{"formula": "gaseous GaEtCl", "case": "name: chloro(ethyl)gallium", "xc": "ωB97M-V//ωB97X-D3(BJ)", "remark": "not checked against measurements", "vertical IP [eV]": 7.86, "ionization energy (adiabatic) [eV]": 6.85, "vertical electron affinity [eV]": 1.35, "EA_ad [eV]": 1.89, "anion VDE [eV]": 2.21}
{"formula": "gaseous Al(OAc)3", "case": "name: tris(acetato)aluminium", "xc": "B2GP-PLYP-D3(BJ)//ωB97X-D3(BJ)", "remark": "not checked against measurements; an electronic state is unsure", "vertical IP [eV]": 11.12}
{"formula": "gaseous Se(OMe)2", "case": "name: dimethoxoselenium", "xc": "r2SCAN-D4//ωB97X-D3(BJ)", "remark": "not checked against measurements", "vertical IP [eV]": 8.48, "ionization energy (adiabatic) [eV]": 8.03, "EA_ad [eV]": 1.01, "anion VDE [eV]": 2.46}
{"formula": "gaseous CuCl(C2Me2)", "case": "name: (2-butyne)chlorocopper", "xc": "ωB97M-V//ωB97X-D3(BJ)", "remark": "not checked against measurements; the double hybrid and the other functionals disagree", "vertical IP [eV]": 8.95, "ionization energy (adiabatic) [eV]": 8.89}
{"formula": "gaseous AlCl(NH2)2", "case": "name: diamidochloroaluminium", "xc": "B2GP-PLYP-D3(BJ)//ωB97X-D3(BJ)", "vertical IP [eV]": 9.69}
{"formula": "gaseous NI2", "case": "name: nitrogen diiodide", "xc": "CCSD(T)//ωB97X-D3(BJ)", "remark": "not checked against measurements", "vertical IP [eV]": 8.71, "vertical electron affinity [eV]": 2.09, "adiabatic EA with the anion optimized to a complex of weakly interacting fragments [eV]": 2.33, "vertical electron detachment energy of the weakly bound anionic fragment complex [eV]": 3.62}
{"formula": "gaseous In(acac)3", "case": "name: tris(acetylacetonato)indium", "xc": "B2GP-PLYP-D3(BJ)//ωB97X-D3(BJ)", "remark": "not checked against measurements", "vertical IP [eV]": 8.30, "ionization energy (adiabatic) [eV]": 7.61, "EA_ad [eV]": 0.09, "anion VDE [eV]": 0.57}
{"formula": "gaseous HfCp2H", "case": "name: bis(cyclopentadienyl)hydridohafnium", "xc": "PBE0-D3(BJ)//ωB97X-D3(BJ)", "remark": "not checked against measurements", "vertical IP [eV]": 5.75, "ionization energy (adiabatic) [eV]": 5.67}
{"formula": "gaseous PCl2(OSiMe3)", "case": "name: dichloro(trimethylsiloxy)phosphine", "xc": "ωB97M-V//ωB97X-D3(BJ)", "remark": "not checked against measurements", "vertical IP [eV]": 9.79, "ionization energy (adiabatic) [eV]": 8.88, "EA_ad [eV]": 0.88, "anion VDE [eV]": 3.11}
{"formula": "gaseous Me2SO", "case": "name: dimethyl sulfoxide", "xc": "PBE0-D3(BJ)//ωB97X-D3(BJ)", "vertical IP [eV]": 8.89, "ionization energy (adiabatic) [eV]": 8.58}
{"formula": "gaseous Mn(EtCp)", "case": "name: (ethylcyclopentadienyl)manganese", "xc": "PBE0-D3(BJ)//ωB97X-D3(BJ)", "vertical IP [eV]": 6.77, "ionization energy (adiabatic) [eV]": 6.53}
{"formula": "gaseous Sn(OEt)", "case": "name: ethoxotin", "xc": "CCSD(T)//ωB97X-D3(BJ)", "remark": "not checked against measurements", "vertical IP [eV]": 6.67, "ionization energy (adiabatic) [eV]": 6.35, "vertical electron affinity [eV]": 0.82, "EA_ad [eV]": 0.98, "anion VDE [eV]": 1.07}
{"formula": "gaseous SeO2Br", "case": "name: bromodioxoselenium", "xc": "r2SCAN-D4//ωB97X-D3(BJ)", "remark": "not checked against measurements", "vertical IP [eV]": 10.92, "adiabatic IE with rearrangement upon ionization [eV]": 9.27, "vertical electron affinity [eV]": 3.71, "EA_ad [eV]": 4.28, "anion VDE [eV]": 4.46}
{"formula": "gaseous TaF4(NH2)", "case": "name: amidotetrafluorotantalum", "xc": "B2GP-PLYP-D3(BJ)//ωB97X-D3(BJ)", "remark": "not checked against measurements", "vertical IP [eV]": 11.31, "ionization energy (adiabatic) [eV]": 9.99, "vertical electron affinity [eV]": 0.16, "EA_ad [eV]": 0.69, "anion VDE [eV]": 1.32}
{"formula": "gaseous ReBr5", "case": "name: rhenium pentabromide", "xc": "PBE0-D3(BJ)//ωB97X-D3(BJ)", "remark": "not checked against measurements", "vertical IP [eV]": 8.80, "ionization energy (adiabatic) [eV]": 8.86, "vertical electron affinity [eV]": 3.28, "EA_ad [eV]": 3.77, "anion VDE [eV]": 4.20}
{"formula": "gaseous YHCl2", "case": "name: dichlorohydridoyttrium", "xc": "r2SCAN-D4//ωB97X-D3(BJ)", "remark": "not checked against measurements", "vertical IP [eV]": 9.78, "ionization energy (adiabatic) [eV]": 9.24, "vertical electron affinity [eV]": 1.27, "EA_ad [eV]": 1.37, "anion VDE [eV]": 1.49}